First-principles data

Compound; Space group; System; Theory; Remark; Result
gas-phase dissociation SnCl3(OiPr)⁺ → SnCl2(OiPr) + Cl⁺; -; -; ωB97M-V//ωB97X-D3(BJ); "not checked against measurements; the ion is at best metastable"; dissociation energy at 0 K 6.97 eV
free-standing Hf₀.₅Zr₀.₅O₂ slab (parent phase: polar orthorhombic Pca21, orientation: (100), cation layers: 8); -; unpassivated surfaces, lateral cell optimized, polar direction c, Hf and Zr ordered in alternate layers, areas and face polarities refer to the film as cut; r²SCAN+rVV10; "not checked against measurements; the film left that phase as it relaxed, and what it became depends on the search"; "mean bond length of O bound to 2 cations (at the polarization's positive face) 1.98 Å; mean Bader charge of O bound to 2 cations (at the polarization's positive face) -1.24 e; mean bond length of O bound to 4 cations (at the polarization's positive face) 2.22 Å; mean Bader charge of O bound to 4 cations (at the polarization's positive face) -1.36 e"
In-Zn-O in the amorphous phase (In:Zn at. ratio 5:1); -; "Zn atom (bonded to 5 O; 3.53 Å from the defect) at an O vacancy (charge 0; the missing O was bonded to 3 In; nearest metals In at 1.9 Å, In at 2.5 Å, In at 2.5 Å, In at 3.1 Å and In at 3.3 Å)"; r²SCAN; "not checked against measurements; a learned potential made the glass; it may ionize in a larger cell; with the core hole its sign may differ"; "initial-state Zn 1s binding-energy shift (relative to its element's mean in the defect-free film) -0.07 eV; initial-state Zn 1s binding-energy shift (relative to the same atom without the defect) 0.05 eV"
titanium(III) nitride; Fm-3m; B bound to the N vacancy, B in 6-fold Ti coordination; r²SCAN; -; "shortest B-Ti distance 2.13 Å; distance of B from the nearest ideal N site (a vacated one) 0.00 Å"
Si dangling bond back-bonded to two Si and one O near the Al₂O₃/Si(001) interface; -; 0.6 Å into the Si from interface 1, the upper (001) face of Si against Al2O3, total charge 0, reaction: Si-H + H2O → Si-OH + H2; RPBE; "one path at one site in one model; not checked against measurements"; "forward barrier 1.22 eV; reverse barrier 1.20 eV; reaction energy (final less initial state) 0.02 eV"
isolated system of one neutral selenium atom and one neutral rubidium atom; -; most stable electronic state found, plus sign indicates excess positive charge on the Rb side; scalar-relativistic r²SCAN; -; "dipole moment (2.2 Å apart) 6.88 D; dipole moment (2.4 Å apart) 7.89 D"
the gas-phase oxidative addition RhCl(CO) + NH3 → RhH(NH2)Cl(CO); -; -; PW6B95-D3(BJ)//ωB97X-D3(BJ); the same calculation in ωB97M-V missed its lab check on activation energies; activation enthalpy at 298 K (from separated reactants, singlet path) 34.8 kJ/mol
indium monophosphide; -; Ba at the In position; DD-RSH-CAM; this method missed its lab check; "highest stable charge 1 e; lowest stable charge -1 e"